Q: What does r2SCAN+U give for SrNiF6 in R-3m?
A: The magnetization M is 0.00 μB per atom.

Q: What does r2SCAN give for Tm3Cu4Sn4 in C2/m (remark: 4f moments left out)?
A: The magnetization M is 0.00 μB per atom.

Q: What does r2SCAN+rVV10 give for Na4MgHgF8 in P-1?
A: The magnetization M is 0.00 μB per atom.

Task: estimate the r2SCAN result for Sc2Ir5GeB2 in P4/mbm.
Answer: magnetization M 0.00 μB per atom

Task: estimate the PBE result for NiO2 (nickel dioxide) in P-3m1.
Answer: magnetization M 0.00 μB per atom

Task: estimate the r2SCAN result for NaLaTi2O6 in Cmcm.
Answer: magnetization M 0.00 μB per atom

Task: estimate the vdW-DF-cx result for Ruddlesden–Popper Cs2SnI2Cl2 in I4/mmm.
Answer: magnetization M 0.00 μB per atom

Task: estimate the r2SCAN result for CdBeTe2 in I-42d.
Answer: magnetization M 0.00 μB per atom